Within r2SCAN+rVV10, a full inhibitor layer of ethanol (bound by EtOH → C2H5O* + H*, opening a bond of the surface) on Si(100) (2×1) reconstructed surface with every dimer atom capped by one H (1.18 nm² cell, 3.4 molecules per nm²) (remark: this layer may not form) is found to have an average length of the O–Si bonds anchoring the molecules to the surface of 1.65 Å and a change in cell dipole moment relative to the uninhibited surface, positive with the positive end outward of 0.42 e Å.

Within r2SCAN+rVV10, an inhibitor layer of butanoic acid (bound by nPrCOOH + OH* → C4H7O2* + H2O) on amorphous SiO2 with 4.1 OH per nm² (1.45 nm² cell, 0.7 molecules per nm²) (remark: one patch of a glass that a learned potential made; the slab has a lower form) is found to have an average length of the O–Si bonds anchoring the molecules to the surface of 1.66 Å, a mean Bader charge of the largest adsorbed fragment of a molecule of -0.82 e and a change in cell dipole moment relative to the uninhibited surface, positive with the positive end outward of -0.04 e Å.

Within r2SCAN+rVV10, an inhibitor layer of HCOOH (bound by HCOOH + NH2* → CHO2* + NH3) on non-crystalline Si3N4 with 4.3 surface NH2 and 4.3 surface NH per square nanometer (1.16 nm² cell, 0.9 molecules per nm²) (remark: one patch of a glass that a learned potential made; the slab has a lower form) is found to have an average length of the O–Si bonds anchoring the molecules to the surface of 1.72 Å, a mean Bader charge of the largest adsorbed fragment of a molecule of -0.89 e and a change in cell dipole moment relative to the uninhibited surface, positive with the positive end outward of -0.14 e Å.